With r2SCAN+SOC, we obtain for orthorhombic Au<sub>2</sub>Zn (space group Cmc2<sub>1</sub>) (at the lattice parameters of Au<sub>2</sub>Al) a density of states within about 0.2 eV of the Fermi level of 0.315 states/eV per atom.

With LDA+SOC, we obtain for monoclinic La<sub>2</sub>AgAuIn<sub>2</sub>Ga<sub>4</sub> (space group C2) (ε<sub>biax</sub> = +1.6% in the (001) plane) a density of states within about 0.2 eV of the Fermi level of 0.316 states/eV per atom.

With PBEsol, we obtain for HfZrRh4 (space group F-43m) a density of states within about 0.2 eV of the Fermi level of 1.015 states/eV per atom.

Calculations on hexagonal titanium nitride (TiN) (space group P-62m) with SCAN yield a density of states within about 0.2 eV of the Fermi level of 0.823 states/eV per atom.

With HSE06, we obtain for orthorhombic YAlGe (space group Cmcm) a density of states within about 0.2 eV of the Fermi level of 0.194 states/eV per atom.

With WC, we obtain for MgTi5 (space group P-6m2) a density of states within about 0.2 eV of the Fermi level of 1.013 states/eV per atom.

With HSE12s, we obtain for orthorhombic Ca<sub>2</sub>PdNiZn (space group Imm2) (+3% biaxial strain in (001), no Poisson relaxation) a density of states within about 0.2 eV of the Fermi level of 0.361 states/eV per atom, an energy relative to the unstrained cell of 14.09 meV/atom and a mean in-plane stress, positive in tension of 3.412 GPa.

Calculations on orthorhombic manganese tetraboride (MnB<sub>4</sub>) (space group Pnnm) with HSE06 yield a density of states within about 0.2 eV of the Fermi level of 0.056 states/eV per atom, a spin polarisation near the Fermi level of -20.21 % and a largest spin moment on one atom of 0.791 μB.

With PBEsol, we obtain for monoclinic Mg<sub>2</sub>AgZn<sub>2</sub>Hg (space group C2/m) (+2.25% biaxial strain in (001), no Poisson relaxation) a density of states within about 0.2 eV of the Fermi level of 0.283 states/eV per atom and a mean in-plane stress, positive in tension of 3.719 GPa.

Calculations on hexagonal NbRu<sub>2</sub> (space group P6<sub>3</sub>/mmc) with PBEsol yield a density of states within about 0.2 eV of the Fermi level of 1.036 states/eV per atom, a shear modulus (Hill average) of 74.35 GPa, a Young's modulus (Hill average) of 204.1 GPa, an elastic constant C11 of 377.4 GPa, an elastic constant C12 of 244.2 GPa and an elastic constant C13 of 171.2 GPa.

With r2SCAN, we obtain for tetragonal ZrV<sub>2</sub>Al<sub>2</sub> (space group P4/mbm) a density of states within about 0.2 eV of the Fermi level of 0.842 states/eV per atom.

With SCAN+rVV10, we obtain for cubic FeRhCoSi (space group F-43m) (-2% strain applied along the [001] axis) a density of states within about 0.2 eV of the Fermi level of 0.646 states/eV per atom, a mean Fermi velocity of 3.636 10⁵ m/s, a spin polarisation near the Fermi level of -50.53 % and a largest spin moment on one atom of 3.199 μB.

With rMS-RPBEl, we obtain for cubic HfAuCuZn (space group F-43m) a density of states within about 0.2 eV of the Fermi level of 0.352 states/eV per atom and a mean Fermi velocity of 6.090 10⁵ m/s.

Calculations on tetragonal Ta<sub>2</sub>AgAl<sub>5</sub> (space group P4/mmm) with PBEsol yield a density of states within about 0.2 eV of the Fermi level of 0.576 states/eV per atom, a shear modulus (Hill average) of 74.78 GPa, a Young's modulus (Hill average) of 189.8 GPa, an elastic constant C11 of 202.2 GPa, an elastic constant C12 of 131.6 GPa and an elastic constant C13 of 86.18 GPa.

With SOGGA11, we obtain for Sc2TiPt3 (space group Immm) a density of states within about 0.2 eV of the Fermi level of 0.597 states/eV per atom.

Calculations on tetragonal Nb<sub>4</sub>Co (space group I4/m) (at the lattice parameters of Nb<sub>4</sub>Rh) with SOGGA11 yield a density of states within about 0.2 eV of the Fermi level of 0.965 states/eV per atom.

With HISS, we obtain for orthorhombic Cd<sub>3</sub>Ag (space group Cmmm) a density of states within about 0.2 eV of the Fermi level of 0.228 states/eV per atom and a mean Fermi velocity of 12.87 10⁵ m/s.

With PBEsol, we obtain for monoclinic ordered TiGe<sub>0.5</sub>Si<sub>1.5</sub> (space group C2) a density of states within about 0.2 eV of the Fermi level of 0.371 states/eV per atom, a Drude plasma energy (mean over directions) of 5.071 eV and a resistivity times mean free path, ρλ (mean over directions) of 12.44 10⁻¹⁶ Ω m².

With LAK, we obtain for hexagonal TiSn (space group P6<sub>3</sub>/mmc) a density of states within about 0.2 eV of the Fermi level of 0.490 states/eV per atom and a mean Fermi velocity of 3.340 10⁵ m/s.

With LDA+SOC, we obtain for α-tin (space group Fd-3m) (-0.8% strain applied along the [001] axis) a density of states within about 0.2 eV of the Fermi level of 0.089 states/eV per atom.

Calculations on trigonal HfVW (space group P3m1) with WC yield a density of states within about 0.2 eV of the Fermi level of 1.164 states/eV per atom and a mean Fermi velocity of 2.872 10⁵ m/s.

With LDA, we obtain for SrRhSn (space group P4/nmm) (remark: doubtful: the average over energy may be far from the value at the Fermi level itself, and can even change the other way) a density of states within about 0.2 eV of the Fermi level of 0.861 states/eV per atom.

With MN12-L, we obtain for orthorhombic ordered TaSi<sub>0.5</sub>Ge<sub>0.5</sub> (space group Amm2) a density of states within about 0.2 eV of the Fermi level of 0.580 states/eV per atom.

With HSE06, we obtain for Si4GeC3 (space group P-43m) (-1.6% biaxial strain in the (001) plane) a density of states within about 0.2 eV of the Fermi level of 0.067 states/eV per atom, an energy relative to the unstrained cell of 6.899 meV/atom and a mean in-plane stress, positive in tension of -5.599 GPa.

Calculations on cubic PdPtIn<sub>2</sub> (space group Fm-3m) with PBEsol+SOC yield a density of states within about 0.2 eV of the Fermi level of 0.371 states/eV per atom.

Calculations on tetragonal Nb<sub>3</sub>Pd<sub>2</sub> (space group I4/mmm) (ε<sub>biax</sub> = +1.5% in the (001) plane) with PBEsol yield a density of states within about 0.2 eV of the Fermi level of 0.803 states/eV per atom, an energy relative to the unstrained cell of 8.041 meV/atom and a mean in-plane stress, positive in tension of 5.187 GPa.

Calculations on trigonal ordered Hf<sub>0.5</sub>Zr<sub>1.5</sub>In (space group P-3m1) with optB88-vdW yield a density of states within about 0.2 eV of the Fermi level of 1.097 states/eV per atom.

With r2SCAN, we obtain for tetragonal Hf<sub>5</sub>Pt<sub>3</sub> (space group P-4m2) a density of states within about 0.2 eV of the Fermi level of 0.662 states/eV per atom.

Calculations on tetragonal BaCu<sub>3</sub>In (space group I4mm) with vdW-DF3-opt2 yield a density of states within about 0.2 eV of the Fermi level of 0.426 states/eV per atom.

With HSE06, we obtain for cubic Mg<sub>3</sub>Au<sub>4</sub>Sn (space group Im-3m) a density of states within about 0.2 eV of the Fermi level of 0.237 states/eV per atom.

With vdW-DF2, we obtain for monoclinic HfSTe (space group C2/m) a density of states within about 0.2 eV of the Fermi level of 0.121 states/eV per atom.

Calculations on rhombohedral Nb<sub>2</sub>AlC (space group R-3m) (ε<sub>biax</sub> = +3% in the (0001) plane) with PBEsol yield a density of states within about 0.2 eV of the Fermi level of 0.484 states/eV per atom, a mean Fermi velocity of 4.509 10⁵ m/s, an energy relative to the unstrained cell of 25.77 meV/atom and a mean in-plane stress, positive in tension of 8.990 GPa.